Computed values

Compound	System	Method	Remark	Result
clean GaAs(110)	etch step (*As)2(*AsCl)GaCl → the surface without it + GaCl(g) (GaCl leaving; once the site has reacted with 1 Cl2), periodic slab with a lateral area of 1.35 nm²	HSE06-D3(BJ)//r2SCAN+rVV10	not checked against measurements; it's only for a move to another site	ΔEr with products still adsorbed 1.68 eV
CH3CH2I* → CH3CHI* + H* on Ir(111) precovered with 2.9 CH2CHCH2/nm²	simulation cell of 1.03 nm² in the surface plane	RPBE//rev-vdW-DF2	not checked against measurements	reaction energy at infinite separation of the adsorbed species 0.38 eV
surface reaction Ta(CH3O)4N* → Ta(CH3O)3N* + CH3O* on the N termination of ε-phase TaN(10-11)	-	optB88-vdW//rev-vdW-DF2	this method puts whole depositions too far uphill	reaction energy at infinite separation of the adsorbed species -1.17 eV
β-ZrF4 (100) facet	ligand transfer F* + SiCl4 → Cl* + SiFCl3, which hands Cl to a top Zr atom (originally bonded to 6 F; already with 2 Cl in place of as many F), lateral cell area of 1.54 nm²	RPBE//r2SCAN+rVV10	not checked against measurements; other bonds change too	ΔEr from isolated reactants to desorbed products -0.19 eV
CHCHCCC(a) → C2H2(a) + CCC(a), CoSi2(110), Co/Si termination	-	RPBE//rev-vdW-DF2	not checked against measurements	reaction energy at infinite separation of the adsorbed species 1.11 eV
reaction Al(C2H5)2(EtCp)* → Al(C2H5)2* + (EtCp)* on Al-terminated NiAl(100)	-	r2SCAN+rVV10//rev-vdW-DF2	this method puts whole depositions too far uphill; an adsorbate's ring lies on the surface, and has nearly left its metal	reaction energy at infinite separation of the adsorbed species -0.81 eV
borophosphosilicate glass with three B and two P to 14 Si (modelled as Si28B6P4O75)	reaction P=O + H2 → P(H)-OH of one molecule with one P=O bond, mean over 3 typical bonds	r2SCAN+rVV10	this method missed its lab check on reaction energies; the glass is a bond-switching model	ΔE_rxn (vs. free molecule + empty glass, negative = favourable) 0.67 eV
surface reaction CHC_ads → C2_ads + H_ads on single-crystal Rh(100)	-	rev-vdW-DF2	not checked against measurements	reaction energy at infinite separation of the adsorbed species 0.84 eV
reaction Al(CH3CH(CH2)CH3)(hfac)* → Al(CH3CH(CH2)CH3)* + hfac* on Al/Cu-terminated θ-CuAl2(101)	hfac: hexafluoroacetylacetonate	RPBE//rev-vdW-DF2	this method puts whole depositions too far uphill; the surface itself rearranges	reaction energy at infinite separation of the adsorbed species 1.03 eV
hydroxylated monoclinic HfO2(-111), with 2.3 terminal OH and 2.3 bridging OH per nm²	reaction O-H* + O-Zr(NMe2)3* → (O)2Zr(NMe2)2* + HNMe2 (later ligand exchange; following O-H* + Zr(NMe2)4 → O-Zr(NMe2)3* + HNMe2; the grafted Zr is bonded to two O of the surface), 1.31 nm² cell	RPBE//r2SCAN+rVV10	not checked against measurements	ΔE_rxn (separated products, best site found) -0.34 eV
reaction Ni(acac)2* → Ni(acac)* + acac* on Ni/Si-terminated NiSi(010) (axes b < a < c)	acac: acetylacetonate	r2SCAN+rVV10//rev-vdW-DF2	this method puts whole depositions too far uphill	reaction energy at infinite separation of the adsorbed species -1.78 eV
elementary step HCOOH* → CHOH* + O* on Br-covered Mo(321) with 6.3 preadsorbed Br atoms per nm²	simulation cell of 1.11 nm² in the surface plane	RPBE//rev-vdW-DF2	not checked against measurements	reaction energy at infinite separation of the adsorbed species -1.22 eV